According to r²SCAN-D4/SMD//B3LYP-D4 with 12 explicit outer waters, the ligand exchange [NbO(OH)4(H2O)]⁻ + H⁺ + Cl⁻ → [NbOCl(OH)3(H2O)]⁻ + H2O in water (remark: not checked against measurements, and ωB97M-V/SMD's mean absolute error on binding constants is 1.8 log units) has a log Keq at 25 °C of 1.8.

According to ωB97M-V/SMD//B3LYP-D4 with 12 explicit outer waters plus a DLPNO-CCSD(T) correction found without them, the aqueous equilibrium [TiCl(OH)(H2O)4]²⁺ + Cl⁻ + H⁺ ⇌ [TiCl2(H2O)4]²⁺ + H2O (remark: not checked against measurements, and ωB97M-V/SMD's mean absolute error on binding constants is 1.8 log units) has a log Keq at 25 °C of -9.5.

At the ωB97M-V/C-PCM//B3LYP-D4 with no outer waters and a literature proton hydration energy level, the complexation of [NbOCl(OH)2(H2O)2] by Cl⁻ in water that consumes H⁺ and yields [NbOCl2(OH)(H2O)2] plus H2O (remark: not checked against measurements, and ωB97M-V/SMD's mean absolute error on binding constants is 8.1 log units) shows a log Keq at 25 °C of -0.4.

At the PBE0-D3(BJ)/SMD//B3LYP-D4 with 12 explicit outer waters level, the aqueous equilibrium [ZrCl(OH)(H2O)6]²⁺ + Cl⁻ + H⁺ ⇌ [ZrCl2(H2O)6]²⁺ + H2O (remark: not checked against measurements, and ωB97M-V/SMD's mean absolute error on binding constants is 1.8 log units) shows a log Keq at 25 °C of -3.7.

According to DLPNO-CCSD(T)/CBS//B3LYP-D4 plus ωB97M-V/SMD solvation with no outer waters, the aqueous equilibrium [Si(OH)4] + C2H5NO2 ⇌ [Si(C2H4NO2)(OH)3] + H2O (ligand, in any protonation state: acetohydroxamate) (remark: not checked against measurements, and ωB97M-V/SMD's mean absolute error on binding constants is 8.1 log units) has a log Keq at 25 °C of -1.4.

At the PBE0-D3(BJ)/SMD//B3LYP-D4 with 12 explicit outer waters level, the aqueous-phase ligand exchange between [CrO2(O2)(H2O)] and H2O2 yielding [CrO(O2)2(H2O)] + H2O (ligand, in any protonation state: peroxide) (remark: not checked against measurements, and ωB97M-V/SMD's mean absolute error on binding constants is 1.8 log units) shows a log Keq at 25 °C of 2.3.

At the DLPNO-CCSD(T)/CBS//B3LYP-D4 plus ωB97M-V/SMD solvation with no outer waters level, the aqueous equilibrium [NbO(OH)4(H2O)]⁻ + C6H6O2 ⇌ [NbO(C6H4O2)(OH)2(H2O)]⁻ + 2 H2O (ligand, in any protonation state: catecholate) (remark: not checked against measurements, and ωB97M-V/SMD's mean absolute error on binding constants is 8.1 log units) shows a log Keq at 25 °C of 11.5.

According to ωB97M-V/SMD//B3LYP-D4 with 12 explicit outer waters plus a DLPNO-CCSD(T) correction found without them, the aqueous equilibrium [TiO(OH)4]²⁻ + HF ⇌ [TiOF(OH)3]²⁻ + H2O (remark: not checked against measurements, and ωB97M-V/SMD's mean absolute error on binding constants is 1.8 log units) has a log Keq at 25 °C of 8.4.

At the r²SCAN-D4/SMD//B3LYP-D4 with no outer waters level, the aqueous equilibrium [WF5(OH)] + HF ⇌ [WF6(H2O)] (remark: not checked against measurements, and ωB97M-V/SMD's mean absolute error on binding constants is 8.1 log units) shows a log Keq at 25 °C of -2.6.

According to PBE0-D3(BJ)/SMD//B3LYP-D4 with no outer waters, the aqueous equilibrium [RuF(OH)3(H2O)2] + HF ⇌ [RuF2(OH)2(H2O)2] + H2O (remark: not checked against measurements, and ωB97M-V/SMD's mean absolute error on binding constants is 8.1 log units) has a log Keq at 25 °C of 4.0.

According to PBE0-D3(BJ)/SMD//B3LYP-D4 with 12 explicit outer waters, the aqueous equilibrium [Ti(OH)4(H2O)2] + Cl⁻ + H⁺ ⇌ [TiCl(OH)3(H2O)2] + H2O (remark: not checked against measurements, and ωB97M-V/SMD's mean absolute error on binding constants is 1.8 log units) has a log Keq at 25 °C of 1.7.

At the r²SCAN-D4/SMD//B3LYP-D4 with 12 explicit outer waters level, Si(OH)4 + C2H2O4 = Si(C2HO4)(OH)3(H2O) (aqueous) (ligand, in any protonation state: oxalate) (remark: not checked against measurements, and ωB97M-V/SMD's mean absolute error on binding constants is 1.8 log units) shows a log Keq at 25 °C of -7.2.

According to ωB97M-V/SMD//B3LYP-D4 with 12 explicit outer waters plus a DLPNO-CCSD(T) correction found without them, the solution-phase equilibrium H4SiO4 + [Hf(OH)2(H2O)6]²⁺ ⇌ [Hf(H3SiO4)(OH)(H2O)5]²⁺ + 2 H2O (solvent: water) (ligand, in any protonation state: silicate) (remark: not checked against measurements, and ωB97M-V/SMD's mean absolute error on binding constants is 1.8 log units) has a log Keq at 25 °C of 3.4.

According to DLPNO-CCSD(T)/CBS//B3LYP-D4 plus ωB97M-V/SMD solvation with no outer waters, the aqueous-phase ligand exchange between [ReO2F3(H2O)] and HF yielding [ReO2F3(HF)] + H2O (remark: not checked against measurements, and ωB97M-V/SMD's mean absolute error on binding constants is 8.1 log units) has a log Keq at 25 °C of -8.5.

At the ωB97M-V/SMD//B3LYP-D4 with 12 explicit outer waters plus a DLPNO-CCSD(T) correction found without them level, the substitution step from [Sb(OH)6]⁻ to [SbF(OH)5]⁻ in water (HF consumed, H2O released) (remark: not checked against measurements, and ωB97M-V/SMD's mean absolute error on binding constants is 1.8 log units) shows a log Keq at 25 °C of 3.7.

According to ωB97M-V/SMD//B3LYP-D4 with 12 explicit outer waters, the formation of [TiO(C2F3O2)(OH)(H2O)3] from [Ti(OH)4(H2O)2], C2F3O2⁻ and H⁺ in aqueous solution with release of H2O (ligand, in any protonation state: trifluoroacetate) (remark: not checked against measurements, and ωB97M-V/SMD's mean absolute error on binding constants is 1.8 log units) has a log Keq at 25 °C of 7.5 and a ΔG° of reaction at 25 °C of -42.6 kJ mol⁻¹.

At the PBE0-D3(BJ)/SMD//B3LYP-D4 with no outer waters level, the aqueous equilibrium [TiO(H2O)5]²⁺ + H3PO4 ⇌ [TiO(H3PO4)(H2O)4]²⁺ + H2O (ligand, in any protonation state: phosphate) (remark: not checked against measurements, and ωB97M-V/SMD's mean absolute error on binding constants is 8.1 log units) shows a log Keq at 25 °C of 1.0.

At the ωB97M-V/C-PCM//B3LYP-D4 with no outer waters level, the substitution step from [WO2F2(OH)(H2O)]⁻ to [WO2F3(H2O)]⁻ in water (HF consumed, H2O released) (remark: not checked against measurements, and ωB97M-V/SMD's mean absolute error on binding constants is 8.1 log units) shows a log Keq at 25 °C of 6.7.

According to r²SCAN-D4/SMD//B3LYP-D4 with 12 explicit outer waters, the aqueous-phase conversion of [Ge(OH)6]²⁻ to [Ge(H2SiO4)(OH)4]²⁻ with uptake of one H4SiO4 and release of 2 H2O (ligand, in any protonation state: silicate) (remark: not checked against measurements, and ωB97M-V/SMD's mean absolute error on binding constants is 1.8 log units) has a log Keq at 25 °C of 0.9.

According to ωB97M-V/SMD//B3LYP-D4 with 12 explicit outer waters, the substitution step from [TaF(OH)5]⁻ to [TaF2(OH)4]⁻ in water (HF consumed, H2O released) (remark: not checked against measurements, and ωB97M-V/SMD's mean absolute error on binding constants is 1.8 log units) has a log Keq at 25 °C of 6.6 and a ΔG° of reaction at 25 °C of -37.8 kJ mol⁻¹.

According to r²SCAN-D4/SMD//B3LYP-D4 with 12 explicit outer waters, the aqueous-phase ligand exchange between [MoO2(H2PO4)(OH)(H2O)2] and H3PO4 yielding [MoO2(H2PO4)2(H2O)2] + H2O (ligand, in any protonation state: phosphate) (remark: not checked against measurements, and ωB97M-V/SMD's mean absolute error on binding constants is 1.8 log units) has a log Keq at 25 °C of -3.2.

At the LC-ωPBE-D3(BJ)/SMD//B3LYP-D4 with no outer waters level, the aqueous-phase ligand substitution step [Hf(OH)6]²⁻ + H2O2 ⇄ [Hf(O2)(OH)4(H2O)]²⁻ + H2O (ligand, in any protonation state: peroxide) (remark: not checked against measurements, and ωB97M-V/SMD's mean absolute error on binding constants is 8.1 log units) shows a log Keq at 25 °C of 2.0.

At the ωB97M-V/SMD//B3LYP-D4 with 12 explicit outer waters level, the aqueous equilibrium [VO(OH)3] + H4SiO4 ⇌ [VO(H3SiO4)(OH)2] + H2O (ligand, in any protonation state: silicate) (remark: not checked against measurements, and ωB97M-V/SMD's mean absolute error on binding constants is 1.8 log units) shows a log Keq at 25 °C of 2.5 and a ΔG° of reaction at 25 °C of -14.2 kJ mol⁻¹.

At the ωB97M-V/C-PCM//B3LYP-D4 with no outer waters level, the aqueous-phase ligand substitution step [Ge(HO2)2(OH)4]²⁻ + H2O2 ⇄ [Ge(HO2)3(OH)3]²⁻ + H2O (ligand, in any protonation state: peroxide) (remark: not checked against measurements, and ωB97M-V/SMD's mean absolute error on binding constants is 8.1 log units) shows a log Keq at 25 °C of 2.4.

At the r²SCAN-D4/SMD//B3LYP-D4 with no outer waters level, the aqueous equilibrium [WO4]²⁻ + H2O2 ⇌ [WO3(O2)]²⁻ + H2O (ligand, in any protonation state: peroxide) (remark: not checked against measurements, and ωB97M-V/SMD's mean absolute error on binding constants is 8.1 log units) shows a log Keq at 25 °C of 4.3.

At the DLPNO-CCSD(T)/CBS//B3LYP-D4 plus ωB97M-V/SMD solvation with no outer waters and a literature proton hydration energy level, the aqueous equilibrium [As(OH)3] + Cl⁻ + H⁺ ⇌ [AsCl(OH)2] + H2O (remark: not checked against measurements, and ωB97M-V/SMD's mean absolute error on binding constants is 8.1 log units) shows a log Keq at 25 °C of 4.9.

At the PBE0-D3(BJ)/SMD//B3LYP-D4 with 12 explicit outer waters level, the reaction of [ZrF(OH)(H2O)6]²⁺ with HF in water to give [ZrF2(H2O)6]²⁺ and H2O (remark: not checked against measurements, and ωB97M-V/SMD's mean absolute error on binding constants is 1.8 log units) shows a log Keq at 25 °C of 7.7.

According to r²SCAN-D4/SMD//B3LYP-D4 with no outer waters and a literature proton hydration energy, the ligand exchange [WO2Cl(OH)2(H2O)]⁻ + H⁺ + Cl⁻ → [WO2Cl2(OH)(H2O)]⁻ + H2O in water (remark: not checked against measurements, and ωB97M-V/SMD's mean absolute error on binding constants is 8.1 log units) has a log Keq at 25 °C of 4.7.

At the r²SCAN-D4/SMD//B3LYP-D4 with 12 explicit outer waters level, the aqueous-phase ligand exchange between [As(OH)3] and C2H4O2 yielding [As(C2H3O2)(OH)2] + H2O (ligand, in any protonation state: acetate) (remark: not checked against measurements, and ωB97M-V/SMD's mean absolute error on binding constants is 1.8 log units; a structure keeps a stray imaginary mode) shows a log Keq at 25 °C of -1.3.

At the r²SCAN-D4/SMD//B3LYP-D4 with no outer waters level, [Ti(OH)4(H2O)2](aq) + C3H6O3 ⇌ [Ti(C3H4O3)(OH)2(H2O)2](aq) + 2 H2O (ligand, in any protonation state: L-lactate) (remark: not checked against measurements, and ωB97M-V/SMD's mean absolute error on binding constants is 8.1 log units) shows a log Keq at 25 °C of 9.2.

At the ωB97M-V/C-PCM//B3LYP-D4 with no outer waters level, the aqueous-phase addition reaction [MoO4]²⁻ + C2H4O2 → [MoO3(C2H3O2)(OH)]²⁻ (ligand, in any protonation state: acetate) (remark: not checked against measurements, and ωB97M-V/SMD's mean absolute error on binding constants is 8.1 log units) shows a log Keq at 25 °C of -0.5.

At the PBE0-D3(BJ)/SMD//B3LYP-D4 with 12 explicit outer waters level, the aqueous equilibrium [Hf(OH)4(H2O)2] + C2H2O4 ⇌ [Hf(C2O4)(OH)2(H2O)3] + H2O (ligand, in any protonation state: oxalate) (remark: not checked against measurements, and ωB97M-V/SMD's mean absolute error on binding constants is 1.8 log units) shows a log Keq at 25 °C of 14.7.